Within ωB97M-V/SMD//B3LYP-D4, the first transition state in the aqueous cleavage of the Zr-O bond of Zr(OH)3-OSi(OH)3 (a cluster model of a silicate of Zr) by HCl (3 further explicit waters, etchant at 1 mol/L, its parts already together, a path on which the metal first binds the new group; at this point: Zr-Cl forms) is found to have a Zr-O Wiberg bond order (bond to the leaving group) of 0.81, an intrinsic atomic orbital charge on the central Zr of 1.79 e, an intrinsic atomic orbital charge on the leaving O of -0.94 e and a Zr-Cl Wiberg bond order (forming bond) of 0.08. the Zr(OH)₂F-OZr(OH)₃ cluster model of ZrO₂ at the second transition state of zirconium–oxygen bond scission by HF₂⁻ in aqueous medium (3 further explicit waters, etchant at 1 mol/L, a path on which the metal first binds the new group; at this point: Zr-F forms) was studied in ωB97M-V/SMD//B3LYP-D4, where its Zr-O Wiberg bond order (bond to the leaving group) equals 0.49, its intrinsic atomic orbital charge on the central Zr equals 1.83 e, its intrinsic atomic orbital charge on the leaving O equals -0.82 e and its Zr-F Wiberg bond order (forming bond) equals 0.06. Within ωB97M-V/SMD//B3LYP-D4, the third transition state in the aqueous cleavage of the Zr-O bond of Zr(OH)2F-OZr(OH)3 (a cluster model of ZrO2) by HF with H3O⁺ (3 further explicit waters, etchant at 1 mol/L, its parts already together, a path on which the metal first binds the new group; at this point: 2 H transfers) is found to have a Zr-O Wiberg bond order (bond to the leaving group) of 0.33, an intrinsic atomic orbital charge on the central Zr of 1.84 e and an intrinsic atomic orbital charge on the leaving O of -0.77 e. the reaction intermediate for Zr–O bond cleavage by F⁻ in Zr(OH)₃-OZr(OH)₃ (ZrO₂ cluster model) in aqueous solution (3 further explicit waters, etchant at 1 mol/L, a path on which the metal first binds the new group; at this point: with the bond whole and a new group other than water on the metal) was studied in ωB97M-V/SMD//B3LYP-D4, where its Zr-O Wiberg bond order (bond to the leaving group) equals 0.45, its intrinsic atomic orbital charge on the central Zr equals 1.74 e, its intrinsic atomic orbital charge on the leaving O equals -0.83 e and its Zr-F Wiberg bond order (new bond) equals 0.53.